We ran r²SCAN on Ca2Ru5Ga9 (space group I4/mmm) and found that its theoretical band gap E_g is 0.00 eV.